Relaxed structures from a DFT study of the N-terminated rock-salt TaN(111) / CsCl-type RuAl(110) junction

They can include metastable forms and reference structures, such as a clean host or a free molecule. Learned potentials proposed many of the starting structures, and made any amorphous part.

The stack (40 Al, 48 N, 40 Ru and 48 Ta atoms), relaxed in r2SCAN under constraints:
176
Lattice="6.0919 0 0 0 16.5144 0 0 0 32" pbc="T T F"
Ta 1.523 0.678 6.5
Ta 4.569 0.678 6.5
Ta 0 3.43 6.5
Ta 3.046 3.43 6.5
Ta 1.523 6.182 6.5
Ta 4.569 6.182 6.5
Ta 0 8.935 6.5
Ta 3.046 8.935 6.5
Ta 1.523 11.687 6.5
Ta 4.569 11.687 6.5
Ta 0 14.44 6.5
Ta 3.046 14.44 6.5
N 0 1.625 7.767
N 3.046 1.625 7.767
N 1.523 4.377 7.767
N 4.569 4.377 7.767
N 0 7.13 7.767
N 3.046 7.13 7.767
N 1.523 9.882 7.767
N 4.569 9.882 7.767
N 0 12.635 7.767
N 3.046 12.635 7.767
N 1.523 15.387 7.767
N 4.569 15.387 7.767
Ta 1.523 2.573 9.034
Ta 4.569 2.573 9.034
Ta 0 5.325 9.034
Ta 3.046 5.325 9.034
Ta 1.523 8.077 9.034
Ta 4.569 8.077 9.034
Ta 0 10.83 9.034
Ta 3.046 10.83 9.034
Ta 1.523 13.582 9.034
Ta 4.569 13.582 9.034
Ta 0 16.335 9.034
Ta 3.046 16.335 9.034
N 1.537 0.892 10.27
N 4.583 0.892 10.27
N 3.042 3.552 10.256
N 6.088 3.552 10.256
N 3.028 9.148 10.27
N 6.073 9.148 10.27
N 1.531 11.809 10.257
N 4.577 11.809 10.256
N 1.519 6.005 10.353
N 4.565 6.005 10.353
N 0.002 14.262 10.353
N 3.048 14.262 10.353
Ta 3.041 7.196 11.355
Ta 6.087 7.196 11.355
Ta 1.523 15.454 11.354
Ta 4.569 15.454 11.354
Ta 0.024 1.771 11.6
Ta 3.07 1.771 11.6
Ta 1.484 10.028 11.599
Ta 4.531 10.029 11.599
Ta 1.519 4.173 11.724
Ta 4.565 4.173 11.724
Ta 0.015 12.433 11.725
Ta 3.061 12.433 11.725
N 0 5.485 12.608
N 3.046 5.485 12.608
N 1.526 13.745 12.608
N 4.572 13.745 12.609
N 1.505 7.934 12.806
N 4.551 7.934 12.806
N 0.012 16.194 12.805
N 3.058 16.194 12.805
N 1.539 2.129 13.056
N 4.585 2.129 13.056
N 3.017 10.382 13.055
N 6.063 10.381 13.055
Ta 1.51 5.932 14.146
Ta 4.556 5.932 14.146
Ta 0.008 14.189 14.147
Ta 3.053 14.189 14.147
Ta 1.546 0.362 14.305
Ta 4.592 0.361 14.305
Ta 3.039 3.006 14.321
Ta 6.085 3.006 14.321
Ta 3.014 8.617 14.306
Ta 6.06 8.617 14.306
Ta 1.516 11.261 14.319
Ta 4.562 11.261 14.319
N 3.04 4.915 15.133
N 6.086 4.914 15.133
N 1.525 13.169 15.132
N 4.571 13.169 15.132
N 1.532 7.654 15.454
N 4.578 7.654 15.454
N 3.029 15.912 15.453
N 6.075 15.912 15.453
N 1.531 2.115 15.562
N 4.576 2.115 15.562
N 3.03 10.373 15.562
N 6.076 10.373 15.562
Ru 2.494 4.78 17.01
Ru 5.54 4.78 17.01
Ru 2.068 13.037 17.01
Ru 5.114 13.037 17.01
Ru 2.175 0.612 17.081
Ru 5.221 0.612 17.081
Ru 2.386 8.87 17.081
Ru 5.432 8.87 17.081
Al 0.889 6.841 17.2
Al 3.935 6.841 17.2
Al 0.627 15.098 17.2
Al 3.673 15.098 17.2
Al 0.812 2.703 17.279
Al 3.858 2.703 17.278
Al 0.703 10.96 17.278
Al 3.749 10.96 17.278
Al 0.734 0.603 19.238
Al 3.78 0.603 19.238
Ru 2.292 2.681 19.235
Ru 5.338 2.681 19.235
Al 0.792 4.746 19.247
Al 3.838 4.746 19.247
Ru 2.322 6.794 19.199
Ru 5.368 6.794 19.199
Al 0.782 8.86 19.238
Al 3.828 8.86 19.238
Ru 2.269 10.939 19.234
Ru 5.315 10.939 19.234
Al 0.723 13.003 19.247
Al 3.769 13.003 19.247
Ru 2.24 15.051 19.2
Ru 5.286 15.051 19.2
Ru 2.273 0.606 21.339
Ru 5.319 0.606 21.339
Al 0.775 6.802 21.335
Al 3.821 6.802 21.335
Ru 2.289 8.863 21.339
Ru 5.335 8.863 21.339
Al 0.741 15.06 21.336
Al 3.787 15.06 21.336
Al 0.764 2.676 21.357
Al 3.81 2.676 21.357
Ru 2.297 4.742 21.35
Ru 5.343 4.742 21.35
Al 0.752 10.933 21.357
Al 3.798 10.933 21.357
Ru 2.264 12.999 21.351
Ru 5.31 12.999 21.351
Al 0.758 0.613 23.441
Al 3.804 0.613 23.441
Ru 2.281 2.677 23.441
Ru 5.327 2.677 23.441
Al 0.758 4.742 23.441
Al 3.804 4.742 23.441
Ru 2.281 6.806 23.441
Ru 5.327 6.806 23.441
Al 0.758 8.87 23.441
Al 3.804 8.87 23.441
Ru 2.281 10.935 23.441
Ru 5.327 10.935 23.441
Al 0.758 12.999 23.441
Al 3.804 12.999 23.441
Ru 2.281 15.063 23.441
Ru 5.327 15.063 23.441
Ru 2.281 0.613 25.547
Ru 5.327 0.613 25.547
Al 0.758 2.677 25.547
Al 3.804 2.677 25.547
Ru 2.281 4.742 25.547
Ru 5.327 4.742 25.547
Al 0.758 6.806 25.547
Al 3.804 6.806 25.547
Ru 2.281 8.87 25.547
Ru 5.327 8.87 25.547
Al 0.758 10.935 25.547
Al 3.804 10.935 25.547
Ru 2.281 12.999 25.547
Ru 5.327 12.999 25.547
Al 0.758 15.063 25.547
Al 3.804 15.063 25.547

The stack (40 Al, 48 N, 40 Ru and 48 Ta atoms), relaxed in r2SCAN under constraints:
176
Lattice="6.0919 0 0 0 16.5144 0 0 0 32" pbc="T T F"
Ta 1.523 0.678 6.5
Ta 4.569 0.678 6.5
Ta 0 3.43 6.5
Ta 3.046 3.43 6.5
Ta 1.523 6.182 6.5
Ta 4.569 6.182 6.5
Ta 0 8.935 6.5
Ta 3.046 8.935 6.5
Ta 1.523 11.687 6.5
Ta 4.569 11.687 6.5
Ta 0 14.44 6.5
Ta 3.046 14.44 6.5
N 0 1.625 7.767
N 3.046 1.625 7.767
N 1.523 4.377 7.767
N 4.569 4.377 7.767
N 0 7.13 7.767
N 3.046 7.13 7.767
N 1.523 9.882 7.767
N 4.569 9.882 7.767
N 0 12.635 7.767
N 3.046 12.635 7.767
N 1.523 15.387 7.767
N 4.569 15.387 7.767
Ta 1.523 2.573 9.034
Ta 4.569 2.573 9.034
Ta 0 5.325 9.034
Ta 3.046 5.325 9.034
Ta 1.523 8.077 9.034
Ta 4.569 8.077 9.034
Ta 0 10.83 9.034
Ta 3.046 10.83 9.034
Ta 1.523 13.582 9.034
Ta 4.569 13.582 9.034
Ta 0 16.335 9.034
Ta 3.046 16.335 9.034
N 1.506 0.52 10.338
N 4.566 0.532 10.277
N 0.099 3.64 10.301
N 2.947 3.642 10.304
N 1.532 6.31 10.286
N 4.576 6.314 10.282
N 0.014 8.778 10.298
N 3.047 8.777 10.298
N 1.513 11.909 10.288
N 4.572 11.915 10.301
N 3.001 14.548 10.259
N 0.037 14.552 10.275
Ta 1.541 9.934 11.345
Ta 4.581 9.926 11.326
Ta 3.033 1.647 11.41
Ta 6.065 1.657 11.435
Ta 4.568 4.075 11.672
Ta 4.553 15.208 11.689
Ta 3.068 7.046 11.807
Ta 0.017 7.052 11.804
Ta 0.031 12.4 11.782
Ta 3.014 12.397 11.77
Ta 1.519 4.232 11.853
Ta 1.472 15.415 11.93
N 1.51 2.48 12.568
N 3.085 5.293 12.562
N 6.049 5.296 12.56
N 4.564 13.512 12.56
N 1.522 13.568 12.573
N 1.554 8.159 12.741
N 4.598 8.172 12.736
N 0.01 10.663 12.679
N 3.072 10.667 12.681
N 3.063 16.375 12.694
N 6.001 16.381 12.739
N 4.535 2.428 12.762
Ta 4.5 0.7 13.983
Ta 0.051 8.991 14.099
Ta 3.097 8.997 14.099
N 0.127 7.298 15.144
N 3.163 7.293 15.129
N 1.569 9.89 15.103
N 4.616 9.87 15.125
N 5.981 1.674 15.211
N 1.394 15.469 15.242
N 4.434 15.489 15.154
N 3.013 1.627 15.261
N 4.552 4.565 15.536
N 1.533 4.557 15.569
N 0.023 12.648 15.607
N 3.088 12.638 15.61
Ta 1.41 0.785 16.011
Ta 1.641 6.427 16.115
Ta 4.677 6.431 16.089
Ta 2.961 14.522 16.072
Ta 5.938 14.534 16.066
Ta 3.071 3.363 16.18
Ta 6.085 3.398 16.157
Ta 4.597 11.444 16.241
Ta 1.542 11.471 16.208
Ru 0.98 2.505 18.295
Ru 0.955 14.99 18.336
Ru 3.982 2.592 18.406
Ru 0.651 6.687 18.403
Ru 3.704 6.678 18.398
Ru 4.018 14.924 18.358
Al 2.249 8.758 18.506
Al 5.278 8.769 18.499
Ru 0.735 10.821 18.468
Ru 3.764 10.835 18.488
Al 5.499 0.504 18.556
Al 2.485 0.472 18.673
Al 2.286 4.641 18.661
Al 5.367 4.637 18.664
Al 2.361 12.919 18.659
Al 5.448 12.902 18.667
Al 2.382 2.549 20.626
Al 5.441 2.555 20.627
Al 2.293 6.69 20.642
Al 5.334 6.688 20.645
Ru 0.777 8.736 20.622
Ru 3.827 8.739 20.625
Al 2.398 14.959 20.622
Al 5.459 14.955 20.614
Ru 0.869 0.503 20.651
Ru 3.947 0.493 20.657
Ru 0.814 4.609 20.665
Ru 3.858 4.616 20.655
Al 2.306 10.805 20.678
Al 5.364 10.808 20.671
Ru 0.842 12.895 20.67
Ru 3.885 12.889 20.662
Ru 3.884 2.552 22.748
Al 2.33 8.746 22.744
Al 5.373 8.745 22.745
Ru 0.846 14.941 22.746
Ru 3.892 14.94 22.744
Al 2.37 0.49 22.759
Al 5.417 0.491 22.774
Ru 0.84 2.556 22.753
Al 2.349 4.62 22.764
Al 5.384 4.619 22.764
Ru 0.805 6.684 22.753
Ru 3.85 6.684 22.753
Ru 0.81 10.808 22.761
Ru 3.859 10.808 22.758
Al 2.356 12.877 22.766
Al 5.397 12.877 22.764
Ru 0.825 0.491 24.85
Ru 3.871 0.491 24.85
Al 2.348 2.555 24.85
Al 5.394 2.555 24.85
Ru 0.825 4.62 24.85
Ru 3.871 4.62 24.85
Al 2.348 6.684 24.85
Al 5.394 6.684 24.85
Ru 0.825 8.748 24.85
Ru 3.871 8.748 24.85
Al 2.348 10.812 24.85
Al 5.394 10.812 24.85
Ru 0.825 12.877 24.85
Ru 3.871 12.877 24.85
Al 2.348 14.941 24.85
Al 5.394 14.941 24.85
Al 2.348 0.491 26.956
Al 5.394 0.491 26.956
Ru 0.825 2.555 26.956
Ru 3.871 2.555 26.956
Al 2.348 4.62 26.956
Al 5.394 4.62 26.956
Ru 0.825 6.684 26.956
Ru 3.871 6.684 26.956
Al 2.348 8.748 26.956
Al 5.394 8.748 26.956
Ru 0.825 10.812 26.956
Ru 3.871 10.812 26.956
Al 2.348 12.877 26.956
Al 5.394 12.877 26.956
Ru 0.825 14.941 26.956
Ru 3.871 14.941 26.956

One of the parted halves (48 N and 48 Ta atoms), relaxed in r2SCAN with the first 36 atoms held:
96
Lattice="6.0919 0 0 0 16.5144 0 0 0 32" pbc="T T F"
Ta 1.523 0.678 6.5
Ta 4.569 0.678 6.5
Ta 0 3.43 6.5
Ta 3.046 3.43 6.5
Ta 1.523 6.182 6.5
Ta 4.569 6.182 6.5
Ta 0 8.935 6.5
Ta 3.046 8.935 6.5
Ta 1.523 11.687 6.5
Ta 4.569 11.687 6.5
Ta 0 14.44 6.5
Ta 3.046 14.44 6.5
N 0 1.625 7.767
N 3.046 1.625 7.767
N 1.523 4.377 7.767
N 4.569 4.377 7.767
N 0 7.13 7.767
N 3.046 7.13 7.767
N 1.523 9.882 7.767
N 4.569 9.882 7.767
N 0 12.635 7.767
N 3.046 12.635 7.767
N 1.523 15.387 7.767
N 4.569 15.387 7.767
Ta 1.523 2.573 9.034
Ta 4.569 2.573 9.034
Ta 0 5.325 9.034
Ta 3.046 5.325 9.034
Ta 1.523 8.077 9.034
Ta 4.569 8.077 9.034
Ta 0 10.83 9.034
Ta 3.046 10.83 9.034
Ta 1.523 13.582 9.034
Ta 4.569 13.582 9.034
Ta 0 16.335 9.034
Ta 3.046 16.335 9.034
N 1.547 0.646 10.235
N 3.077 3.596 10.217
N 6.06 3.607 10.233
N 4.571 6.17 10.228
N 3.018 8.907 10.236
N 1.487 11.853 10.219
N 4.603 11.866 10.232
N 6.088 14.438 10.227
N 4.529 0.753 10.269
N 1.524 6.265 10.296
N 0.04 9.025 10.266
N 3.05 14.526 10.298
Ta 0.062 1.772 11.384
Ta 2.932 1.802 11.43
Ta 4.504 10.031 11.384
Ta 1.637 10.065 11.434
Ta 1.527 4.256 11.585
Ta 3.201 7.146 11.588
Ta 5.934 7.194 11.571
Ta 3.04 12.513 11.583
Ta 1.376 15.403 11.595
Ta 4.733 15.447 11.591
N 4.552 2.471 12.63
N 0.015 10.729 12.631
N 1.538 8.214 12.672
N 3.035 16.47 12.678
N 6.039 0.033 12.76
N 1.469 2.625 12.811
N 2.911 5.433 12.767
N 0.137 5.463 12.772
N 4.624 8.289 12.753
N 3.102 10.882 12.814
N 1.658 13.69 12.77
N 4.433 13.722 12.774
Ta 4.587 4.282 13.407
Ta 6.075 12.538 13.41
Ta 1.516 0.847 13.914
Ta 3.053 9.102 13.912
Ta 4.54 1.035 14.219
Ta 0.029 9.288 14.216
Ta 1.518 5.928 14.33
Ta 3.05 14.187 14.334
N 2.984 7.217 14.938
N 1.584 15.475 14.941
N 0.119 7.308 14.965
N 4.45 15.566 14.97
N 2.922 1.603 15.201
N 1.647 9.858 15.198
N 0.045 1.416 15.311
N 4.526 9.667 15.311
Ta 6.016 3.347 15.679
Ta 3.205 3.45 15.71
N 4.667 4.878 15.748
Ta 4.643 11.599 15.676
Ta 1.363 11.703 15.711
N 5.992 13.131 15.748
N 1.541 4.539 15.756
Ta 4.596 6.778 15.837
N 3.026 12.793 15.755
Ta 6.064 15.031 15.839

One of the parted halves (48 N and 48 Ta atoms), relaxed in r2SCAN with the first 36 atoms held:
96
Lattice="6.0919 0 0 0 16.5144 0 0 0 32" pbc="T T F"
Ta 1.523 0.678 6.5
Ta 4.569 0.678 6.5
Ta 0 3.43 6.5
Ta 3.046 3.43 6.5
Ta 1.523 6.182 6.5
Ta 4.569 6.182 6.5
Ta 0 8.935 6.5
Ta 3.046 8.935 6.5
Ta 1.523 11.687 6.5
Ta 4.569 11.687 6.5
Ta 0 14.44 6.5
Ta 3.046 14.44 6.5
N 0 1.625 7.767
N 3.046 1.625 7.767
N 1.523 4.377 7.767
N 4.569 4.377 7.767
N 0 7.13 7.767
N 3.046 7.13 7.767
N 1.523 9.882 7.767
N 4.569 9.882 7.767
N 0 12.635 7.767
N 3.046 12.635 7.767
N 1.523 15.387 7.767
N 4.569 15.387 7.767
Ta 1.523 2.573 9.034
Ta 4.569 2.573 9.034
Ta 0 5.325 9.034
Ta 3.046 5.325 9.034
Ta 1.523 8.077 9.034
Ta 4.569 8.077 9.034
Ta 0 10.83 9.034
Ta 3.046 10.83 9.034
Ta 1.523 13.582 9.034
Ta 4.569 13.582 9.034
Ta 0 16.335 9.034
Ta 3.046 16.335 9.034
N 1.517 6.319 10.225
N 4.682 11.851 10.239
N 0.003 14.57 10.217
N 4.565 0.528 10.326
N 1.512 0.633 10.338
N 0.111 3.621 10.279
N 2.922 3.613 10.269
N 4.571 6.325 10.324
N 3.049 8.788 10.326
N 6.089 8.884 10.336
N 1.424 11.895 10.295
N 3.025 14.583 10.326
Ta 3.108 1.743 11.381
Ta 5.993 1.766 11.376
Ta 1.599 10.018 11.367
Ta 4.492 10.008 11.39
Ta 4.548 4.361 11.487
Ta 3.101 12.622 11.495
Ta 1.525 4.63 11.649
Ta 6.035 12.87 11.633
Ta 0.049 7.047 11.712
Ta 2.984 7.022 11.713
Ta 1.437 15.315 11.717
Ta 4.618 15.278 11.705
N 1.518 2.628 12.723
N 4.557 8.21 12.749
N 6.074 10.887 12.723
N 3.041 16.453 12.75
N 4.55 2.605 12.778
N 1.524 8.233 12.775
N 3.054 10.865 12.779
N 6.056 16.497 12.783
N 5.932 5.186 12.934
N 1.648 13.447 12.905
N 3.197 5.176 12.954
N 4.398 13.442 12.975
Ta 1.521 6.167 13.999
Ta 6.065 14.433 13.996
Ta 1.486 0.456 14.225
Ta 0.013 8.713 14.23
Ta 3.014 8.731 14.243
Ta 1.454 11.595 14.244
Ta 4.575 0.48 14.25
Ta 0.037 3.333 14.262
Ta 3.013 3.306 14.286
Ta 4.57 11.557 14.305
Ta 4.56 5.95 14.442
Ta 3.027 14.212 14.443
N 1.506 9.838 15.048
N 3.022 1.541 15.053
N 6.084 1.575 15.061
N 1.523 4.28 15.075
N 4.566 9.793 15.062
N 6.067 12.537 15.071
N 4.564 4.183 15.225
N 3.091 7.063 15.164
N 6.034 7.057 15.163
N 3.02 12.446 15.222
N 1.55 15.313 15.163
N 4.493 15.322 15.167

One of the parted halves (40 Al and 40 Ru atoms), relaxed in r2SCAN with the first 32 atoms held:
80
Lattice="6.0919 0 0 0 16.5144 0 0 0 32" pbc="T T F"
Ru 0.776 0.549 24.873
Ru 3.822 0.549 24.873
Al 2.299 2.613 24.873
Al 5.345 2.613 24.873
Ru 0.776 4.678 24.873
Ru 3.822 4.678 24.873
Al 2.299 6.742 24.873
Al 5.345 6.742 24.873
Ru 0.776 8.806 24.873
Ru 3.822 8.806 24.873
Al 2.299 10.87 24.873
Al 5.345 10.87 24.873
Ru 0.776 12.935 24.873
Ru 3.822 12.935 24.873
Al 2.299 14.999 24.873
Al 5.345 14.999 24.873
Al 2.299 0.549 26.979
Al 5.345 0.549 26.979
Ru 0.776 2.613 26.979
Ru 3.822 2.613 26.979
Al 2.299 4.678 26.979
Al 5.345 4.678 26.979
Ru 0.776 6.742 26.979
Ru 3.822 6.742 26.979
Al 2.299 8.806 26.979
Al 5.345 8.806 26.979
Ru 0.776 10.87 26.979
Ru 3.822 10.87 26.979
Al 2.299 12.935 26.979
Al 5.345 12.935 26.979
Ru 0.776 14.999 26.979
Ru 3.822 14.999 26.979
Al 2.299 0.548 18.621
Al 5.344 0.548 18.621
Ru 0.775 2.613 18.584
Ru 3.822 2.612 18.582
Al 2.299 4.677 18.621
Al 5.344 4.677 18.621
Ru 0.775 6.741 18.582
Ru 3.821 6.741 18.584
Al 2.299 8.805 18.621
Al 5.344 8.805 18.621
Ru 0.776 10.869 18.585
Ru 3.821 10.87 18.582
Al 2.298 12.934 18.621
Al 5.345 12.934 18.621
Ru 0.776 14.998 18.582
Ru 3.822 14.998 18.584
Ru 0.776 0.549 20.703
Ru 3.822 0.548 20.703
Al 2.299 2.612 20.666
Al 5.344 2.612 20.666
Ru 0.775 4.676 20.703
Ru 3.821 4.677 20.703
Al 2.297 6.741 20.666
Al 5.346 6.741 20.666
Ru 0.776 8.806 20.703
Ru 3.822 8.804 20.703
Al 2.3 10.87 20.666
Al 5.343 10.87 20.666
Ru 0.775 12.933 20.703
Ru 3.821 12.935 20.703
Al 2.297 14.999 20.666
Al 5.346 14.999 20.666
Al 2.299 0.548 22.788
Al 5.345 0.548 22.788
Ru 0.776 2.613 22.774
Ru 3.822 2.612 22.774
Al 2.298 4.677 22.788
Al 5.345 4.677 22.788
Ru 0.776 6.741 22.774
Ru 3.821 6.741 22.774
Al 2.299 8.806 22.788
Al 5.344 8.806 22.788
Ru 0.775 10.87 22.774
Ru 3.821 10.87 22.774
Al 2.298 12.934 22.788
Al 5.344 12.934 22.788
Ru 0.776 14.999 22.774
Ru 3.821 14.999 22.774

The stack (40 Al, 48 N, 40 Ru and 48 Ta atoms), relaxed in r2SCAN under constraints:
176
Lattice="6.0919 0 0 0 16.5144 0 0 0 32" pbc="T T F"
Ta 1.523 0.678 6.5
Ta 4.569 0.678 6.5
Ta 0 3.43 6.5
Ta 3.046 3.43 6.5
Ta 1.523 6.182 6.5
Ta 4.569 6.182 6.5
Ta 0 8.935 6.5
Ta 3.046 8.935 6.5
Ta 1.523 11.687 6.5
Ta 4.569 11.687 6.5
Ta 0 14.44 6.5
Ta 3.046 14.44 6.5
N 0 1.625 7.767
N 3.046 1.625 7.767
N 1.523 4.377 7.767
N 4.569 4.377 7.767
N 0 7.13 7.767
N 3.046 7.13 7.767
N 1.523 9.882 7.767
N 4.569 9.882 7.767
N 0 12.635 7.767
N 3.046 12.635 7.767
N 1.523 15.387 7.767
N 4.569 15.387 7.767
Ta 1.523 2.573 9.034
Ta 4.569 2.573 9.034
Ta 0 5.325 9.034
Ta 3.046 5.325 9.034
Ta 1.523 8.077 9.034
Ta 4.569 8.077 9.034
Ta 0 10.83 9.034
Ta 3.046 10.83 9.034
Ta 1.523 13.582 9.034
Ta 4.569 13.582 9.034
Ta 0 16.335 9.034
Ta 3.046 16.335 9.034
N 1.523 0.768 10.301
N 4.569 0.768 10.301
N 0 3.52 10.301
N 3.046 3.52 10.301
N 1.523 6.272 10.301
N 4.569 6.272 10.301
N 0 9.025 10.301
N 3.046 9.025 10.301
N 1.523 11.777 10.301
N 4.569 11.777 10.301
N 0 14.53 10.301
N 3.046 14.53 10.301
Ta 0 1.715 11.568
Ta 3.046 1.715 11.568
Ta 1.523 4.467 11.568
Ta 4.569 4.467 11.568
Ta 0 7.22 11.568
Ta 3.046 7.22 11.568
Ta 1.523 9.972 11.568
Ta 4.569 9.972 11.568
Ta 0 12.725 11.568
Ta 3.046 12.725 11.568
Ta 1.523 15.477 11.568
Ta 4.569 15.477 11.568
N 1.523 2.662 12.835
N 4.569 2.662 12.835
N 0 5.415 12.835
N 3.046 5.415 12.835
N 1.523 8.167 12.835
N 4.569 8.167 12.835
N 0 10.92 12.835
N 3.046 10.92 12.835
N 1.523 13.672 12.835
N 4.569 13.672 12.835
N 0 16.424 12.835
N 3.046 16.424 12.835
Ta 3.031 3.598 14.013
Ta 6.077 3.598 14.013
Ta 1.532 11.854 14.01
Ta 4.578 11.854 14.01
Ta 1.536 6.132 14.185
Ta 4.582 6.132 14.185
Ta 3.035 14.394 14.182
Ta 6.08 14.394 14.182
Ta 1.436 0.617 14.503
Ta 4.482 0.617 14.503
Ta 0.087 8.874 14.505
Ta 3.133 8.874 14.505
N 2.958 1.811 15.001
N 6.004 1.811 15.001
N 1.612 10.07 15
N 4.658 10.07 15
N 1.512 4.332 15.288
N 4.558 4.332 15.288
N 3.037 6.992 15.33
N 6.083 6.992 15.33
N 0.006 12.592 15.283
N 3.052 12.592 15.283
N 1.531 15.249 15.33
N 4.577 15.249 15.33
Ru 2.534 1.462 16.942
Ru 5.58 1.462 16.942
Ru 2.204 5.656 16.93
Ru 5.25 5.656 16.93
Ru 2.033 9.719 16.942
Ru 5.079 9.719 16.942
Ru 2.363 13.912 16.929
Ru 5.409 13.912 16.929
Al 0.866 3.548 17.083
Al 3.912 3.548 17.083
Al 0.655 11.806 17.081
Al 3.701 11.806 17.081
Al 0.622 7.695 17.163
Al 3.668 7.695 17.163
Al 0.899 15.952 17.162
Al 3.945 15.952 17.162
Ru 2.321 3.552 19.089
Ru 5.367 3.552 19.089
Al 0.747 5.611 19.099
Al 3.793 5.611 19.099
Ru 2.222 7.673 19.145
Ru 5.267 7.673 19.145
Ru 2.246 11.809 19.088
Ru 5.292 11.809 19.088
Al 0.774 13.868 19.099
Al 3.82 13.868 19.099
Ru 2.345 15.93 19.144
Ru 5.391 15.93 19.144
Al 0.845 1.482 19.161
Al 3.89 1.482 19.161
Al 0.677 9.739 19.16
Al 3.723 9.739 19.16
Ru 2.317 1.495 21.247
Ru 5.363 1.495 21.247
Al 0.777 3.557 21.221
Al 3.823 3.557 21.221
Ru 2.28 5.616 21.228
Ru 5.326 5.616 21.228
Ru 2.251 9.753 21.246
Ru 5.297 9.753 21.246
Al 0.744 11.814 21.22
Al 3.79 11.814 21.22
Ru 2.287 13.873 21.228
Ru 5.333 13.873 21.228
Al 0.786 15.943 21.25
Al 3.832 15.943 21.25
Al 0.735 7.686 21.25
Al 3.781 7.686 21.25
Al 0.761 1.495 23.329
Al 3.807 1.495 23.329
Ru 2.284 3.559 23.329
Ru 5.33 3.559 23.329
Al 0.761 5.623 23.329
Al 3.807 5.623 23.329
Ru 2.284 7.687 23.329
Ru 5.33 7.687 23.329
Al 0.761 9.752 23.329
Al 3.807 9.752 23.329
Ru 2.284 11.816 23.329
Ru 5.33 11.816 23.329
Al 0.761 13.88 23.329
Al 3.807 13.88 23.329
Ru 2.284 15.945 23.329
Ru 5.33 15.945 23.329
Ru 2.284 1.495 25.435
Ru 5.33 1.495 25.435
Al 0.761 3.559 25.435
Al 3.807 3.559 25.435
Ru 2.284 5.623 25.435
Ru 5.33 5.623 25.435
Al 0.761 7.687 25.435
Al 3.807 7.687 25.435
Ru 2.284 9.752 25.435
Ru 5.33 9.752 25.435
Al 0.761 11.816 25.435
Al 3.807 11.816 25.435
Ru 2.284 13.88 25.435
Ru 5.33 13.88 25.435
Al 0.761 15.945 25.435
Al 3.807 15.945 25.435
